{"compound": "an adlayer of atomic F on Ru/Si-terminated CsCl-type RuSi(110)", "system": "0.97 nm² cell", "method": "rev-vdW-DF2", "remark": "not checked against measurements; the surface itself rearranges; at best metastable in rev-vdW-DF2; lies above a mixture of thinner and denser layers in rev-vdW-DF2; may be far too high, as forms that rebuild the surface were set aside", "average formation energy per adsorbate at a coverage of 14.4 nm⁻², relative to gas-phase F₂ [eV]": -3.17, "average formation energy per adsorbate at a coverage of 15.4 nm⁻², relative to gas-phase F₂ [eV]": -3.20}
{"compound": "adlayer of TiCp on Al-terminated Al3Ti(110)", "system": "1.87 nm² cell", "method": "optB88-vdW//rev-vdW-DF2", "remark": "not checked against measurements; at best metastable in rev-vdW-DF2; a forced packing, past saturation", "average formation energy per adsorbate at a coverage of 4.8 nm⁻², relative to bulk Ti and gas-phase CH₄ and H₂ [eV]": 4.99}
{"compound": "an adlayer of atomic Cl on Si-terminated hexagonal MoSi2(10-11)", "system": "1.07 nm² cell", "method": "optB88-vdW//rev-vdW-DF2", "remark": "not checked against measurements; the surface itself rearranges", "average formation energy per adsorbate at a coverage of 5.6 nm⁻², relative to gas-phase Cl₂ [eV]": -2.01, "average formation energy per adsorbate at a coverage of 7.5 nm⁻², relative to gas-phase Cl₂ [eV]": -1.94, "average formation energy per adsorbate at a coverage of 9.4 nm⁻², relative to gas-phase Cl₂ [eV]": -1.80}
{"compound": "layer of adsorbed C5H7O2 on an Ir(211) slab", "system": "1.82 nm² cell, acac: acetylacetonate", "method": "r²SCAN+rVV10//rev-vdW-DF2", "remark": "not checked against measurements", "adlayer energy of formation normalized per adsorbate, 0.5 adsorbates per nm², reference gases CH₄, H₂O and H₂ [eV]": 3.49, "adlayer energy of formation normalized per adsorbate, 1.1 adsorbates per nm², reference gases CH₄, H₂O and H₂ [eV]": 3.52, "adlayer energy of formation normalized per adsorbate, 1.6 adsorbates per nm², reference gases CH₄, H₂O and H₂ [eV]": 3.66, "adlayer energy of formation normalized per adsorbate, 2.2 adsorbates per nm², reference gases CH₄, H₂O and H₂ [eV]": 3.69, "adlayer energy of formation normalized per adsorbate, 2.7 adsorbates per nm², reference gases CH₄, H₂O and H₂ [eV]": 4.10, "adlayer energy of formation normalized per adsorbate, 4.4 adsorbates per nm², reference gases CH₄, H₂O and H₂ [eV]": 4.91}
{"compound": "CHC(ads) layer on TiSi₂(131) (C54 phase, Si/Ti-term., a < b < c)", "system": "1.11 nm² cell", "method": "rev-vdW-DF2", "remark": "not checked against measurements; the surface itself rearranges", "E_f per adsorbate at 6.3 nm⁻² (average, referenced to CH₄(g) and H₂(g)) [eV]": 3.02, "E_f per adsorbate at 8.1 nm⁻² (average, referenced to CH₄(g) and H₂(g)) [eV]": 3.27, "E_f per adsorbate at 9.0 nm⁻² (average, referenced to CH₄(g) and H₂(g)) [eV]": 3.41}
{"compound": "an adlayer of atomic I on Ru(0001)", "system": "1.02 nm² cell", "method": "optB88-vdW//rev-vdW-DF2", "average formation energy per adsorbate at a coverage of 1.0 nm⁻², relative to gas-phase I2 [eV]": -2.51, "average formation energy per adsorbate at a coverage of 2.0 nm⁻², relative to gas-phase I2 [eV]": -2.51, "average formation energy per adsorbate at a coverage of 2.9 nm⁻², relative to gas-phase I2 [eV]": -2.51, "average formation energy per adsorbate at a coverage of 3.9 nm⁻², relative to gas-phase I2 [eV]": -2.50, "average formation energy per adsorbate at a coverage of 4.9 nm⁻², relative to gas-phase I2 [eV]": -2.41, "average formation energy per adsorbate at a coverage of 5.9 nm⁻², relative to gas-phase I2 [eV]": -2.26}
{"compound": "surface-bound CH₃O on the (211) facet of rhodium", "system": "1.07 nm² cell", "method": "rev-vdW-DF2", "remark": "the surface itself rearranges; may be far too high, as forms that rebuild the surface were set aside", "adlayer energy of formation normalized per adsorbate, 14.1 adsorbates per nm², reference gases CH₄, H₂O and H₂ [eV]": 1.80}
{"compound": "an adlayer of atomic Si on Si-terminated ZrSi2(021) (axes c < a < b)", "system": "0.92 nm² cell", "method": "r²SCAN+rVV10//rev-vdW-DF2", "remark": "not checked against measurements", "E_f per adsorbate at 1.1 nm⁻² (average, referenced to SiH₄(g) and H₂(g)) [eV]": -0.41, "E_f per adsorbate at 6.6 nm⁻² (average, referenced to SiH₄(g) and H₂(g)) [eV]": -0.35, "E_f per adsorbate at 10.9 nm⁻² (average, referenced to SiH₄(g) and H₂(g)) [eV]": -0.18, "E_f per adsorbate at 15.3 nm⁻² (average, referenced to SiH₄(g) and H₂(g)) [eV]": -0.12, "E_f per adsorbate at 16.4 nm⁻² (average, referenced to SiH₄(g) and H₂(g)) [eV]": -0.13, "E_f per adsorbate at 17.5 nm⁻² (average, referenced to SiH₄(g) and H₂(g)) [eV]": 0.02}
{"compound": "Al₃Ta(110)-Al surface carrying an atomic N adlayer", "system": "1.4 nm² cell", "method": "rev-vdW-DF2", "remark": "not checked against measurements; the surface itself rearranges; at best metastable in rev-vdW-DF2; lies above a mixture of thinner and denser layers in rev-vdW-DF2; may be far too high, as forms that rebuild the surface were set aside", "average formation energy per adsorbate at a coverage of 8.6 nm⁻², relative to gas-phase N₂ [eV]": -0.88, "average formation energy per adsorbate at a coverage of 10.8 nm⁻², relative to gas-phase N₂ [eV]": -0.85}
{"compound": "adlayer of MoCp on Mo(110)", "system": "1.12 nm² cell", "method": "r²SCAN+rVV10//rev-vdW-DF2", "remark": "not checked against measurements; lies above a mixture of thinner and denser layers in rev-vdW-DF2", "average formation energy per adsorbate at a coverage of 1.8 nm⁻², relative to bulk Mo and gas-phase CH₄ and H₂ [eV]": 5.01}
{"compound": "surface-bound C₂H₅ on the (111) facet of nickel", "system": "0.85 nm² cell", "method": "optB88-vdW//rev-vdW-DF2", "remark": "not checked against measurements", "E_f per adsorbate at 8.3 nm⁻² (average, referenced to CH₄(g) and H₂(g)) [eV]": 1.56}
{"compound": "adlayer of atomic Si on Si-terminated tetragonal WSi2(112)", "system": "1.24 nm² cell", "method": "optB88-vdW//rev-vdW-DF2", "remark": "not checked against measurements; the surface itself rearranges; lies above a mixture of thinner and denser layers in rev-vdW-DF2", "E_f per adsorbate at 9.6 nm⁻² (average, referenced to SiH₄(g) and H₂(g)) [eV]": 0.11}
{"compound": "adlayer of acac on Al-terminated RuAl(100)", "system": "1.61 nm² cell, acac: acetylacetonate", "method": "RPBE//rev-vdW-DF2", "remark": "not checked against measurements; a forced packing, past saturation", "adlayer energy of formation normalized per adsorbate, 5.6 adsorbates per nm², reference gases CH₄, H₂O and H₂ [eV]": 7.04}
{"compound": "an adlayer of atomic N on Co/Si-terminated CoSi(100)", "system": "1.17 nm² cell", "method": "rev-vdW-DF2", "remark": "not checked against measurements", "average formation energy per adsorbate at a coverage of 0.9 nm⁻², relative to gas-phase N₂ [eV]": -0.05, "average formation energy per adsorbate at a coverage of 3.4 nm⁻², relative to gas-phase N₂ [eV]": 0.02}
{"compound": "CHC-covered Hf/N-terminated HfN(100)", "system": "1.03 nm² cell", "method": "r²SCAN+rVV10//rev-vdW-DF2", "remark": "not checked against measurements; the surface itself rearranges; the program warned about an electronic state", "E_f per adsorbate at 8.8 nm⁻² (average, referenced to CH₄(g) and H₂(g)) [eV]": 3.64, "E_f per adsorbate at 9.7 nm⁻² (average, referenced to CH₄(g) and H₂(g)) [eV]": 3.81, "E_f per adsorbate at 10.7 nm⁻² (average, referenced to CH₄(g) and H₂(g)) [eV]": 3.97}
{"compound": "adlayer of MoCp on Mo/N-terminated β-Mo2N(001)", "system": "1.62 nm² cell", "method": "r²SCAN+rVV10//rev-vdW-DF2", "remark": "not checked against measurements", "average formation energy per adsorbate at a coverage of 0.6 nm⁻², relative to bulk Mo and gas-phase CH₄ and H₂ [eV]": 5.63, "average formation energy per adsorbate at a coverage of 1.9 nm⁻², relative to bulk Mo and gas-phase CH₄ and H₂ [eV]": 5.34, "average formation energy per adsorbate at a coverage of 3.1 nm⁻², relative to bulk Mo and gas-phase CH₄ and H₂ [eV]": 5.37, "average formation energy per adsorbate at a coverage of 3.7 nm⁻², relative to bulk Mo and gas-phase CH₄ and H₂ [eV]": 5.45, "average formation energy per adsorbate at a coverage of 4.3 nm⁻², relative to bulk Mo and gas-phase CH₄ and H₂ [eV]": 5.73, "average formation energy per adsorbate at a coverage of 4.9 nm⁻², relative to bulk Mo and gas-phase CH₄ and H₂ [eV]": 6.08}
{"compound": "amidinate adlayer of MeC(NMe)2 on RhAl(110) terminated by both Al and Rh", "system": "1.77 nm² cell, Me-amd: N,N'-dimethylacetamidinate", "method": "RPBE//rev-vdW-DF2", "remark": "not checked against measurements; a forced packing, past saturation", "adlayer energy of formation normalized per adsorbate, 4.5 adsorbates per nm², reference gases CH₄, NH₃ and H₂ [eV]": 6.96}
{"compound": "adsorbed layer of chlorine atoms on the Si termination of HfSi(210) (lattice constants a > c > b)", "system": "1.07 nm² cell", "method": "optB88-vdW//rev-vdW-DF2", "remark": "not checked against measurements", "average formation energy per adsorbate at a coverage of 0.9 nm⁻², relative to gas-phase Cl₂ [eV]": -2.70, "average formation energy per adsorbate at a coverage of 3.7 nm⁻², relative to gas-phase Cl₂ [eV]": -2.63, "average formation energy per adsorbate at a coverage of 5.6 nm⁻², relative to gas-phase Cl₂ [eV]": -2.44, "average formation energy per adsorbate at a coverage of 7.5 nm⁻², relative to gas-phase Cl₂ [eV]": -2.32}
{"compound": "OH overlayer on θ-CuAl₂(001) with Al termination", "system": "1.46 nm² cell", "method": "r²SCAN+rVV10//rev-vdW-DF2", "remark": "not checked against measurements; lies above a mixture of thinner and denser layers in rev-vdW-DF2", "E_f per adsorbate at 2.7 nm⁻² (average, referenced to H₂O(g) and H₂(g)) [eV]": -1.71}
{"compound": "an adlayer of atomic Co on Co/Si-terminated CoSi2(110)", "system": "1.21 nm² cell", "method": "optB88-vdW//rev-vdW-DF2", "remark": "not checked against measurements; lies above a mixture of thinner and denser layers in rev-vdW-DF2; may be far too high, as forms that rebuild the surface were set aside", "E_f per adsorbate at 17.3 nm⁻² (average, referenced to bulk Co) [eV]": 0.27}
{"compound": "layer of adsorbed NH on the Al-terminated γ-TiAl(110) slab", "system": "1.37 nm² cell", "method": "RPBE//rev-vdW-DF2", "remark": "not checked against measurements", "E_f per adsorbate at 0.7 nm⁻² (average, referenced to NH₃(g) and H₂(g)) [eV]": -0.51, "E_f per adsorbate at 2.2 nm⁻² (average, referenced to NH₃(g) and H₂(g)) [eV]": -0.52, "E_f per adsorbate at 4.4 nm⁻² (average, referenced to NH₃(g) and H₂(g)) [eV]": -0.50, "E_f per adsorbate at 6.6 nm⁻² (average, referenced to NH₃(g) and H₂(g)) [eV]": -0.46, "E_f per adsorbate at 8.8 nm⁻² (average, referenced to NH₃(g) and H₂(g)) [eV]": -0.41}
{"compound": "N-terminated (10-11) surface of ε-phase TaN with a layer of adsorbed H atoms", "system": "1.12 nm² cell", "method": "optB88-vdW//rev-vdW-DF2", "remark": "not checked against measurements; lies above a mixture of thinner and denser layers in rev-vdW-DF2", "average formation energy per adsorbate at a coverage of 10.7 nm⁻², relative to gas-phase H₂ [eV]": -0.66}
{"compound": "adlayer of acac on Sc/Si-terminated ScSi(010) (axes c < a < b)", "system": "1.16 nm² cell, acac: acetylacetonate", "method": "optB88-vdW//rev-vdW-DF2", "remark": "not checked against measurements", "adlayer energy of formation normalized per adsorbate, 0.9 adsorbates per nm², reference gases CH₄, H₂O and H₂ [eV]": 1.87, "adlayer energy of formation normalized per adsorbate, 2.6 adsorbates per nm², reference gases CH₄, H₂O and H₂ [eV]": 1.68, "adlayer energy of formation normalized per adsorbate, 3.4 adsorbates per nm², reference gases CH₄, H₂O and H₂ [eV]": 1.81}
{"compound": "adlayer of atomic Si on Ni-terminated δ-Ni₂Si(100) (axes b < a < c)", "system": "1.05 nm² cell", "method": "optB88-vdW//rev-vdW-DF2", "remark": "not checked against measurements", "E_f per adsorbate at 15.3 nm⁻² (average, referenced to SiH₄(g) and H₂(g)) [eV]": -0.35}
{"compound": "adlayer of (CH₃)₃CN on the Si-terminated (110) surface of Mo₅Si₃", "system": "1.68 nm² cell", "method": "optB88-vdW//rev-vdW-DF2", "remark": "not checked against measurements", "adlayer energy of formation normalized per adsorbate, 4.2 adsorbates per nm², reference gases CH₄, NH₃ and H₂ [eV]": 2.05}
{"compound": "adlayer of atomic P on Si-terminated MnP-type RhSi(011) (axes b < a < c)", "system": "1.58 nm² cell", "method": "optB88-vdW//rev-vdW-DF2", "remark": "not checked against measurements", "E_f per adsorbate at 0.6 nm⁻² (average, referenced to PH₃(g) and H₂(g)) [eV]": -0.79, "E_f per adsorbate at 2.5 nm⁻² (average, referenced to PH₃(g) and H₂(g)) [eV]": -0.82, "E_f per adsorbate at 7.6 nm⁻² (average, referenced to PH₃(g) and H₂(g)) [eV]": -0.69, "E_f per adsorbate at 10.1 nm⁻² (average, referenced to PH₃(g) and H₂(g)) [eV]": -0.68, "E_f per adsorbate at 12.6 nm⁻² (average, referenced to PH₃(g) and H₂(g)) [eV]": -0.62, "E_f per adsorbate at 13.9 nm⁻² (average, referenced to PH₃(g) and H₂(g)) [eV]": -0.57}
{"compound": "layer of Cl adatoms on the (111) surface of Cu", "system": "0.9 nm² cell", "method": "rev-vdW-DF2", "remark": "at best metastable in rev-vdW-DF2; lies above a mixture of thinner and denser layers in rev-vdW-DF2", "average formation energy per adsorbate at a coverage of 11.1 nm⁻², relative to gas-phase Cl₂ [eV]": -1.21}
{"compound": "adlayer of atomic Si on Si-terminated PtSi(011) (axes b < a < c)", "system": "1.58 nm² cell", "method": "r²SCAN+rVV10//rev-vdW-DF2", "remark": "not checked against measurements; the surface itself rearranges; lies above a mixture of thinner and denser layers in rev-vdW-DF2", "E_f per adsorbate at 7.6 nm⁻² (average, referenced to SiH₄(g) and H₂(g)) [eV]": -0.07}